1. amorphous Si3N4 with 4.3 NH2 and 4.3 NH per nm², reaction N-H* + Hf(OtBu)4 → N-Hf(OtBu)3* + tBuOH (Hf(OtBu)4 = tetrakis(tert-butoxo)hafnium) at a full inhibitor layer of acetic acid (bound by AcOH + NH2* → C2H3O2* + NH3; 4.3 per nm²), 1.16 nm² cell, gas at 10 Pa: transition-state theory on HSE06-D3(BJ)//r2SCAN+rVV10 (remark: not checked against measurements; crowded by its periodic images; from a constrained structure, not a true saddle; its edge-sharing tetrahedra may be unusually reactive; one patch of a glass that a learned potential made; the slab has a lower form; with estimated vibrations) log10 of the net rate per site in s⁻¹, ignoring competing reactions (150 °C) -28.9, log10 of the net rate per site in s⁻¹, ignoring competing reactions (250 °C) -24.7, log10 of the net rate per site in s⁻¹, ignoring competing reactions (350 °C) -21.9
2. amorphous SiO2 film surface with an areal OH density of 4.1/nm², reaction O-[C6H15Si]* + MoCl5 → O-MoCl4* + [C6H15Si]Cl at a full inhibitor layer of (tert-butyl)(dimethylamino)dimethylsilane (bound by SiMe2(tBu)(NMe2) + H* → SiC6H15* + C2H7N; 2.1 per nm²), less one molecule per cell,, 1.45 nm² cell, gas at 10 Pa: transition-state theory on rev-vdW-DF2//r2SCAN+rVV10 (remark: not checked against measurements; one patch of a glass that a learned potential made; the slab has a lower form; with estimated vibrations) log10 of the net rate per site in s⁻¹, ignoring competing reactions (250 °C) -12.1, log10 of the net rate per site in s⁻¹, ignoring competing reactions (400 °C) -9.6, log10 of the net rate per site in s⁻¹, ignoring competing reactions (550 °C) -8.0
3. amorphous Al2O3 film surface with an areal OH density of 7.2/nm², reaction [C4H12NSi]* + Mo(CO)6 → [C4H12NSi]Mo(CO)5* + CO at a full inhibitor layer of bis(dimethylamino)dimethylsilane (bound by SiMe2(NMe2)2 + H* → SiC4H12N* + C2H7N; 1.8 per nm²), less one molecule per cell,, 1.11 nm² cell, gas at 10 Pa: transition-state theory on optB88-vdW//r2SCAN+rVV10 (remark: not checked against measurements; one patch of a glass that a learned potential made; the slab has a lower form; with estimated vibrations) log10 of the net rate per site in s⁻¹, ignoring competing reactions (150 °C) -9.2, log10 of the net rate per site in s⁻¹, ignoring competing reactions (250 °C) -7.5, log10 of the net rate per site in s⁻¹, ignoring competing reactions (350 °C) -6.4
4. bare Cu(111) surface, reaction Ru(tmm)(CO)3 → Ru(tmm)(CO)2* + CO* (Ru(tmm)(CO)3 = tricarbonyl(trimethylenemethane)ruthenium) at a full inhibitor layer of butanethiol (bound by BuSH → C4H9S* + ½ H2; 6.1 per nm²), 1.48 nm² cell, gas at 10 Pa: transition-state theory on rev-vdW-DF2//r2SCAN+rVV10 (remark: not checked against measurements; a structure isn't fully relaxed; a surface atom is drawn up, over an unknown barrier; from a constrained structure, not a true saddle; the final products' energy is unknown; the inhibitors move aside, over an unknown barrier; with estimated vibrations) log10 of the net rate per site in s⁻¹, ignoring competing reactions (150 °C) -46.8, log10 of the net rate per site in s⁻¹, ignoring competing reactions (250 °C) -38.0, log10 of the net rate per site in s⁻¹, ignoring competing reactions (350 °C) -32.0
5. bare Ru(0001) surface, reaction RuO4 → RuO3* + O* at a full inhibitor layer of N,N-dimethylaniline (bound by PhNMe2 → C8H10N* + ½ H2; 1.9 per nm²), less one molecule per cell,, 1.57 nm² cell, gas at 10 Pa: transition-state theory on r2SCAN+rVV10 (remark: not checked against measurements; an unconfirmed saddle; with estimated vibrations) log10 of the net rate per site in s⁻¹, ignoring competing reactions (150 °C) 4.3, log10 of the net rate per site in s⁻¹, ignoring competing reactions (250 °C) 4.3, log10 of the net rate per site in s⁻¹, ignoring competing reactions (350 °C) 4.2
6. amorphous HfO2 film surface with an areal OH density of 6.7/nm², reaction AlMe2(OiPr) → AlMe(OiPr)* + Me* (AlMe2(OiPr) = isopropoxodimethylaluminium), 1.19 nm² cell, gas at 10 Pa: transition-state theory on ωB97M-V//r2SCAN+rVV10 (remark: r2SCAN+rVV10 missed its lab check on sticking probabilities; includes a rearrangement of the surface; one patch of a glass that a learned potential made; the product can fall back, so it assumes a further step that takes 1 s; with estimated vibrations) log10 of the net rate per site in s⁻¹, ignoring competing reactions (150 °C) -5.3, log10 of the net rate per site in s⁻¹, ignoring competing reactions (250 °C) -4.3, log10 of the net rate per site in s⁻¹, ignoring competing reactions (350 °C) -3.7, log10 of the net rate per site in s⁻¹, ignoring competing reactions (450 °C) -3.2
7. bare TiN(100), reaction RuCp2 → C10H9Ru* + H* (by C-H scission, with the H going to the surface's N; RuCp2 = bis(cyclopentadienyl)ruthenium) at a full inhibitor layer of trimethoxy(propyl)silane (bound by Si(nPr)(OMe)3 → SiC5H13O2* + CH3O*; 1.7 per nm²), less one molecule per cell,, 1.78 nm² cell, gas at 10 Pa: transition-state theory on r2SCAN+rVV10 (remark: not checked against measurements; the product can fall back, so it assumes a further step that takes 1 s; with estimated vibrations) log10 of the net rate per site in s⁻¹, ignoring competing reactions (150 °C) -10.0, log10 of the net rate per site in s⁻¹, ignoring competing reactions (250 °C) -10.4, log10 of the net rate per site in s⁻¹, ignoring competing reactions (350 °C) -10.7
8. Si(100)-(2×1), with one Cl on each dimer atom, reaction GeH4 → GeH3* + H* (opening one of the surface's Si-Si bonds), 1.18 nm² cell, gas at 10 Pa: transition-state theory on r2SCAN+rVV10 (remark: this method missed its lab check on sticking probabilities; an approximate top, which may be no true saddle; the product can fall back, so it assumes a further step that takes 1 s) log10 of the net rate per site in s⁻¹, ignoring competing reactions (150 °C) -21.9, log10 of the net rate per site in s⁻¹, ignoring competing reactions (250 °C) -17.4, log10 of the net rate per site in s⁻¹, ignoring competing reactions (350 °C) -15.3, log10 of the net rate per site in s⁻¹, ignoring competing reactions (450 °C) -14.7
9. amorphous Si2N2O surface terminated with 1.7 NH2, 3.4 OH and 3.4 NH groups per nm², reaction O-H* + AsH3 → O-AsH2* + H2, 1.18 nm² cell, gas at 10 Pa: transition-state theory on rev-vdW-DF2//r2SCAN+rVV10 (remark: this method missed its lab check on sticking probabilities; its edge-sharing tetrahedra may be unusually reactive; one patch of a glass that a learned potential made; the slab has a lower form; with estimated vibrations) log10 of the net rate per site in s⁻¹, ignoring competing reactions (150 °C) -23.7, log10 of the net rate per site in s⁻¹, ignoring competing reactions (250 °C) -19.0, log10 of the net rate per site in s⁻¹, ignoring competing reactions (350 °C) -15.8, log10 of the net rate per site in s⁻¹, ignoring competing reactions (450 °C) -13.4
10. bare W(110), reaction HfCp(OMe)3 → C8H13HfO3* + H* (by C-H scission; HfCp(OMe)3 = (cyclopentadienyl)trimethoxohafnium) at a full inhibitor layer of acetylacetone (enol) (bound by Hacac → C5H7O2* + ½ H2; 2.7 per nm²), less one molecule per cell,, 1.48 nm² cell, gas at 10 Pa: transition-state theory on r2SCAN+rVV10 (remark: not checked against measurements; from a constrained structure, not a true saddle; other bonds change too; with estimated vibrations) log10 of the net rate per site in s⁻¹, ignoring competing reactions (150 °C) 2.7, log10 of the net rate per site in s⁻¹, ignoring competing reactions (250 °C) 4.0, log10 of the net rate per site in s⁻¹, ignoring competing reactions (350 °C) 4.0
11. bare Mo(110), reaction Mo(NtBu)2(NMe2)2 → Mo(NtBu)(NMe2)2* + NtBu* (Mo(NtBu)2(NMe2)2 = bis(tert-butylimido)bis(dimethylamido)molybdenum) at a full inhibitor layer of 3-hexyne (bound by hexyne → C6H9* + ½ H2; 3.3 per nm²), less one molecule per cell,, 1.54 nm² cell, gas at 10 Pa: transition-state theory on r2SCAN+rVV10 (remark: not checked against measurements; a higher saddle may lie on the way; from a constrained structure, not a true saddle; the inhibitors move aside, over an unknown barrier; the product can fall back, so it assumes a further step that takes 1 s; with estimated vibrations) log10 of the net rate per site in s⁻¹, ignoring competing reactions (150 °C) -29.5, log10 of the net rate per site in s⁻¹, ignoring competing reactions (250 °C) -25.1, log10 of the net rate per site in s⁻¹, ignoring competing reactions (350 °C) -22.9
12. wurtzite CoO(0001) with 5.7 bridging OH per nm² (a model of cobalt's native oxide), reaction AcOH → OAc* + H* (by O-H scission; AcOH = acetic acid), 1.40 nm² cell, gas at 10 Pa: transition-state theory on HSE06-D3(BJ)//r2SCAN+rVV10 (remark: r2SCAN+rVV10 missed its lab check on sticking probabilities; no saddle was found; the product can fall back, so it assumes a further step that takes 1 s) log10 of the net rate per site in s⁻¹, ignoring competing reactions (150 °C) 4.5, log10 of the net rate per site in s⁻¹, ignoring competing reactions (250 °C) 3.0, log10 of the net rate per site in s⁻¹, ignoring competing reactions (350 °C) 0.4, log10 of the net rate per site in s⁻¹, ignoring competing reactions (450 °C) -1.4